Compound  System  Method  Remark  Bader charge of C (ground state) [e]  Bader charge of C (with the core hole, counting its charge) [e]  Adsorbate's gain of Bader electrons with the core hole (which overstates the charge transfer)
amorphous SiO2 bearing 4.1 silicon-bound CH3 groups per square nanometer  C atom (in a molecule with no bond to the surface; bonded to 3 H and C) of intact adsorbed BuPO3H2, adsorbed at an areal density of 0.69/nm²  r2SCAN on r2SCAN+rVV10 geometries  one small patch, and a learned potential made the glass  -0.02  -1.08  0.04